DFT results

transition-state theory on ωB97M-V//r2SCAN+rVV10 gives the reaction O-H* + RuO4 → O-RuO3(OH)* at a full inhibitor layer of methanesulfonic acid (bound by MeSO3H + OH* → CH3SO3* + H2O; 3.4 per nm²), less one molecule per cell, on a-SiO₂ with a surface OH coverage of 4.1 per nm² (1.45 nm² slab cell, gas phase at 10 Pa) (remark: not checked against measurements; its electronic state is in doubt; one patch of a glass that a learned potential made; the product can fall back, so it assumes a further step that takes 1 s; the slab has a lower form; with estimated vibrations) a log10(net TOF / s⁻¹) at 150 °C, without competing reactions of -21.5, a log10(net TOF / s⁻¹) at 250 °C, without competing reactions of -19.8 and a log10(net TOF / s⁻¹) at 350 °C, without competing reactions of -18.5.
transition-state theory on ωB97M-V//r2SCAN+rVV10 predicts that the reaction N-H* + SiH3Cl → N-SiH2Cl* + H2 on amorphous Si3N4 with 4.3 NH2 and 4.3 NH per nm² (1.16 nm² cell, gas at 10 Pa) (remark: r2SCAN+rVV10 missed its lab check on sticking probabilities; its edge-sharing tetrahedra may be unusually reactive; one patch of a glass that a learned potential made; other bonds change too; the slab has a lower form; with estimated vibrations) has a log10(net TOF / s⁻¹) at 150 °C, without competing reactions of -9.8, a log10(net TOF / s⁻¹) at 250 °C, without competing reactions of -7.9, a log10(net TOF / s⁻¹) at 350 °C, without competing reactions of -6.6 and a log10(net TOF / s⁻¹) at 450 °C, without competing reactions of -5.7.
transition-state theory on r2SCAN+rVV10 predicts that the reaction Ru(PhEt)(Et-chd) → Ru(PhEt)* + Et-chd* (Ru(PhEt)(Et-chd) = (1-ethyl-1,4-cyclohexadiene)(ethylbenzene)ruthenium) at a full inhibitor layer of butylphosphonic acid (bound by BuPO3H2 → PC4H10O3* + ½ H2; 5.7 per nm²) on bare Ru(0001) (1.57 nm² cell, gas at 10 Pa) (remark: not checked against measurements; a surface atom is drawn up, over an unknown barrier; crowded by its periodic images; from a constrained structure, not a true saddle; its electronic state is in doubt; the final products' energy is unknown; the reference layer relaxed to a lower form; with estimated vibrations) has a log10(net TOF / s⁻¹) at 150 °C, without competing reactions of -80.9, a log10(net TOF / s⁻¹) at 250 °C, without competing reactions of -65.5 and a log10(net TOF / s⁻¹) at 350 °C, without competing reactions of -55.0.
transition-state theory on HSE06-D3(BJ)//r2SCAN+rVV10 predicts that the reaction WF6 → WF5* + F* on a-HfO₂ with a surface OH coverage of 6.7 per nm² (1.19 nm² slab cell, gas phase at 10 Pa) (remark: r2SCAN+rVV10 missed its lab check on sticking probabilities; a higher saddle may lie on the way; includes a rearrangement of the surface; one patch of a glass that a learned potential made; other bonds change too; the product can fall back, so it assumes a further step that takes 1 s) has a log10(net TOF / s⁻¹) at 150 °C, without competing reactions of -1.8, a log10(net TOF / s⁻¹) at 250 °C, without competing reactions of -1.4, a log10(net TOF / s⁻¹) at 350 °C, without competing reactions of -1.1 and a log10(net TOF / s⁻¹) at 450 °C, without competing reactions of -0.8.